We ran r²SCAN on Hf2Sr3O7 in I4/mmm, No. 139 (on the lattice of Sr3Ti2O7) and found that its average distance from each atom to its closest neighbor is 2.098 Å and its average nearest-neighbor distance at the 6-coordinate Hf site is 1.982 Å. When ZnMg3Te4 in P-43m, No. 215 is calculated with TPSS, the computed smallest valence-to-conduction band gap at the same k-point is 2.064 eV. When Mn3V3Li4O12 in F222, No. 22 is calculated with PBE+U, the formation enthalpy is -2.27 eV per atom. When Ni3CoSi8 in Cmmm, No. 65 is calculated with GFN1-xTB (tight binding), the mean atomic volume is 14.5 Å3/atom.